{"compound": "tetragonal CaSeO₄", "space_group": "I4̄", "method": "HSE06", "computed band gap [eV]": 6.24}
{"compound": "cubic AuAl", "space_group": "P2₁3", "system": "lattice parameters set to PdAl values", "method": "HSE06", "computed band gap [eV]": 0.00, "experiment": "unstrained AuAl (phase not stated): band gap = 0 eV (metallic, no gap)"}
{"compound": "rhombohedral MgLa₂HfO₆", "space_group": "R3̄", "system": "lattice parameters set to MgLa₂GeO₆ values", "method": "PBEsol", "computed band gap [eV]": 4.56}
{"compound": "rock-salt CdS", "space_group": "Fm-3m", "method": "PBEsol", "remark": "doubtful: the gap is so narrow that the bands may be crossed or inverted", "computed band gap [eV]": 0.13, "experiment": "CdS (phase not stated): band gap = 2.42 eV (direct, bulk)"}